| Crystal | Symmetry | Functional | Result |
|---|---|---|---|
| EuGe3 (europium germanide) | P6_3/mmc | r2SCAN | product of resistivity and electron mean free path along the least favourable axis 39.9 ×10⁻¹⁶ Ω m² |
| K3Tl2AgCl6 (potassium thallium silver chloride) | C2/m | r2SCAN+rVV10 | 3p-projected electron count per K site in the occupied bands 6.0; DOS-weighted average of E − E_VBM over occupied K 3p states -12.08 eV; 6s-projected electron count per Tl site in the occupied bands 1.9; DOS-weighted average of E − E_VBM over occupied Tl 6s states -3.05 eV; 6p-projected electron count per Tl site in the occupied bands 0.8; 4d-projected electron count per Ag site in the occupied bands 10 |
| C12H24CdN10O10 | P-1 | r2SCAN+rVV10 | 4d-projected electron count per Cd site in the occupied bands 10; DOS-weighted average of E − E_VBM over occupied Cd 4d states -6.05 eV; 2p-projected electron count per C site in the occupied bands 2.5; DOS-weighted average of E − E_VBM over occupied C 2p states -5.58 eV; 2p-projected electron count per O site in the occupied bands 4.9; DOS-weighted average of E − E_VBM over occupied O 2p states -3.74 eV |
| KCoAu3(CN)6 | P312 | r2SCAN | electron effective mass for density of states calculations 3.8 m_0; effective DOS N_c (T = 300 K) 1.9e+20 per cm³; energy of the next same-spin conduction band above the lowest conduction band 0.79 eV; E_CBM(opposite spin) − E_CBM 0.68 eV; hole effective mass m_h* 3.7 m_0; hole density-of-states effective mass 3.6 m_0 |
| Sr-Mg-Pd compound SrMg3Pd2 | P6/mmm | r2SCAN | zz component of the Pd electric-field-gradient tensor in its principal axis system -4.70 ×10²¹ V/m²; η_Q(Pd) 0.61; Pd NQCC (absolute value) 75.1 MHz; highest ν_NQR(Pd) 21.2 MHz |
| Cl6CuS2 | P-1 | r2SCAN+rVV10 shifted to the HSE06 gap | calculated absorption threshold measured from the band-gap energy 0.06 eV; direct absorption onset at α = 10 μm⁻¹ 2.16 eV; linear absorption coefficient (direct transitions, 589 nm) 0.00 per μm; ideal solar conversion efficiency of a 0.5 micron thick PV cell without phonon-assisted absorption 12.2 % |
| ScNi6Ge6 | Immm | r2SCAN | first-neighbor distance r(Ni–Ge) 2.39 Å; Ge–Ge nearest-neighbor distance 2.45 Å; first-neighbor distance r(Sc–Ge) 2.64 Å |
| Zr-Ag compound ZrAg5 | C2/m | r2SCAN | ħω_p (intraband, unscreened) 5.03 eV; smallest principal Drude plasma energy ħω_p 3.92 eV; lowest volume plasmon energy E_p 9.37 eV; quasi-static Q_LSPR (−ε_1/ε_2) at 633 nm 0.47; total solar absorptance of an opaque surface 35 %; visible light transmittance of a 10 nm film 28 % |